Computed values

## Zr₃GaO [Cmcm]
r²SCAN results
CIE L*: 76
CIE a*: -2
b* coordinate in CIELAB colour space: 1
CIELAB chroma C*: 2

## MnPaPu2O8 [P-1]
r²SCAN results
V/N: 12.7 A^3/atom

## Y₅RuAg₄ [P4/mmm]
r²SCAN results
modulus of elasticity in shear: 31.4 GPa
Young's modulus: 83.2 GPa
Poisson ratio (ν): 0.32
density ρ: 7.08 g/cm3
bulk modulus B: 78.9 GPa
universal elastic anisotropy index: 0.05

## NaH₂PO₂ [C2/m]
r2SCAN+rVV10 results
first-neighbor distance r(H–P): 1.42 Å
first-neighbor distance r(P–O): 1.50 Å
first-neighbor distance r(Na–O): 2.26 Å

## RbLiHgF₄ [P2₁/m]
r²SCAN results
first-neighbor distance r(Li–F): 1.81 Å
first-neighbor distance r(Hg–F): 2.23 Å
first-neighbor distance r(Rb–F): 2.65 Å

## CsRb(IO₃)₂ [Pm]
HSE06 results
calculated bandgap energy: 4.06 eV

## BiAlTeO₆ [P3̄1c]
r²SCAN results
V/N: 12.4 A^3/atom

## LaSF [P63/mmc]
r²SCAN results
CBM effective mass: 1.40 m_e

## CaY₂MgO [P4/mmm]
r²SCAN results
formation energy: -1.25 eV per atom

## NiPd₃O₆ [Cmmm]
HSE06 results
calculated bandgap energy: 1.02 eV

## KCoSnO₄ [P2/m]
r2SCAN+U results
electron density-of-states effective mass: 2.5 m_e
effective density of states in the conduction band at room temperature: 9.7e+19 cm^-3
CB1–CB2 separation: 0.62 eV
hole mass: 2.7 m_e
hole DOS effective mass: 3.9 m_e
valence band effective density of states Nv at room temperature: 1.9e+20 cm^-3

## TaMn₂Fe₅ [I4/mmm]
r²SCAN results
minimum Fe–Fe interatomic distance: 2.51 Å
minimum Mn–Mn interatomic distance: 2.51 Å
first-neighbor distance r(Ta–Fe): 2.51 Å